DFT results

Formula, System, Theory, Remark, "Ru 3d5/2 BE (vs. E_F, one-point calibration to experiment) [eV]", Ru 3d5/2 binding energy shift relative to the substrate peak [eV], Initial-state contribution to the Ru 3d5/2 core-level shift relative to the substrate peak [eV], Final-state contribution to the Ru 3d5/2 core-level shift relative to the substrate peak [eV]
O(2×2)/Ru(0001) surface with hcp-site O at 1/4 ML coverage, "surface Ru atom (bonded to H and 9 Ru; 1.2 Å below the adsorbate-free surface's top heavy atom; one of 3 alike) beside intact adsorbed GaEt3, surface coverage 0.99 nm⁻²", r2SCAN ΔSCF on r2SCAN+rVV10 geometries, "its lab check passed, but had no case like this; at best metastable, as a reacted form is lower", 279.57, -0.43, -0.40, -0.03